Within r2SCAN on HSE06 geometries, C on N's site next to Ge on Si's site in β-Si3N4 [P63/m] (charge 0, spin 1/2, on the N site with 3 Si at a mean 1.73 Å, about Cs symmetry, nucleus: N with 3 Si at 1.73 Å, 2.88 Å from the atom with the most spin, mean of 2 alike) is found to have a quadrupole coupling eQVzz/h of ¹⁴N of -2.20 MHz and a net spin on the atom (in its Voronoi cell) of 0.013 electrons.